Crystal	Case	Functional	Remark	Shift of the electron barrier (positive if the effective work function rises) [eV]
interstitial hydrogen in an m-HfO$_2$(001) stack contacted on both sides by TaN(001) electrodes	1.8 Å from the electrode's outer plane at interface 1, 7.5×10¹³ per cm²	DFT-PBEsol	one site in one model; includes a wider rearrangement of the stack; only its sign was checked against measurements	0.00